DFT results

r2SCAN+U shifted to the HSE06 gap run on Na2MnU2(C2O4)6·4H2O in P-1 finished: refractive index n at 28° from [010] (λ = 589 nm) = 1.66, refractive index for 589 nm light polarised at an angle of 47° to the a-axis = 1.68, refractive index at 589 nm at 25° to the c axis = 1.74
r2SCAN run on Au2Y2Si3 in Cmcm finished: bulk modulus = 115 GPa
HSE06 run on InCo4Y in F-43m finished: calculated band gap = 0.00 eV
r2SCAN run on ZnIrZr in Cmcm finished: minimum Zn–Zn interatomic distance = 2.61 Å, Ir–Zn nearest-neighbor distance = 2.64 Å, Zr–Ir nearest-neighbor distance = 2.72 Å
r2SCAN run on InPd8V2 in C2/m finished: V–Pd nearest-neighbor distance = 2.68 Å, Pd–In nearest-neighbor distance = 2.75 Å
r2SCAN+rVV10 run on TiC5H5Cl3 in P2_1/m finished: 3d-projected electron count per Ti site in the occupied bands = 2.5, 2p-projected electron count per C site in the occupied bands = 3.1, 1s-projected electron count per H site in the occupied bands = 0.7, occupied H 1s band center relative to the valence band maximum = -5.47 eV, 3p-projected electron count per Cl site in the occupied bands = 5.4, occupied Cl 3p band center relative to the valence band maximum = -2.04 eV
r2SCAN run on Y3CrS6 in Pnnm finished: Cr–S nearest-neighbor distance = 2.35 Å, Y–S nearest-neighbor distance = 2.72 Å
r2SCAN+rVV10 run on C2H9N4O4P in Cc finished: formation energy from the elements = -0.80 eV per atom
r2SCAN run on Na6CdF12 in R-3 finished: Cd magnetic moment = 0.19 μ_B
r2SCAN + spin-orbit coupling run on Ag2HgSnSe3S in Cm finished: hole-band spin splitting = 51 meV, spin-splitting parameter α of the valence band = 1.8 eV Å, spin splitting ΔCB = 13 meV, conduction band spin splitting parameter αc = 1.2 eV Å
r2SCAN + spin-orbit coupling run on Bi2PdFeZr2 in I-42d finished: hole-band spin splitting = 0.00 meV, spin-splitting parameter α of the valence band = 0.09 eV Å, spin splitting ΔCB = 4 meV
r2SCAN run on BaHg6 in Pnma finished: 5p-projected electron count per Ba site in the occupied bands = 6.0, band center ε_5p − EF of occupied Ba states = -14.48 eV, 5d-projected electron count per Hg site in the occupied bands = 10, band center ε_5d − EF of occupied Hg states = -7.46 eV